## Zr₃AlC₂ MAX phase, B_C defect, 1 out of 16
HSE12s results
electronic DOS in a window of about ±0.4 eV centered on the Fermi energy: 0.233 states/eV per atom

## Sr₇Au₃ in P6₃mc, Ba_Sr defect (site 1 of 3), 7.14% Ba doping
rev-vdW-DF2 results
electronic DOS in a window of about ±0.4 eV centered on the Fermi energy: 0.759 states/eV per atom

## Ti₃PtSe₆ in R3̄, neutral Pt_Se defect, supercell of 30 atoms
DFT (r2SCAN) results
remark: doubtful: the average over energy may be far from the value at the Fermi level itself, and can even change the other way
electronic DOS in a window of about ±0.4 eV centered on the Fermi energy: 0.497 states/eV per atom

## ScIrRh₆ in Fm3̄m, neutral Ir_Rh defect, supercell of 32 atoms
DFT (r2SCAN) results
electronic DOS in a window of about ±0.4 eV centered on the Fermi energy: 0.847 states/eV per atom

## WIr in Cmmm
hybrid DFT (HSE06) results
electronic DOS in a window of about ±0.4 eV centered on the Fermi energy: 0.552 states/eV per atom

## BaCu3S3 in R-3, neutral S-on-Cu antisite, 28-atom cell
DFT (PBEsol) results
electronic DOS in a window of about ±0.4 eV centered on the Fermi energy: 0.580 states/eV per atom

## Ta₄AuC₃ in P6₃/mmc
DFT (r2SCAN) results
electronic DOS in a window of about ±0.4 eV centered on the Fermi energy: 0.375 states/eV per atom

## Hf₃Nb₂Mo₃C₄ in P3m1, Ta_Nb defect (next to 3 Hf, 3 Mo and 6 Nb), 16.7% Ta doping
r²SCAN+SOC results
electronic DOS in a window of about ±0.4 eV centered on the Fermi energy: 0.674 states/eV per atom